crystal & space group & functional & result \\
\hline
LiFeSi2O6 & Cc & r2SCAN+U & density 1.38 g/cm³; energy above competing phases 118 meV/atom \\
Na5 O4 Rh1 & C2/m & r2SCAN & computed band gap 0.46 eV \\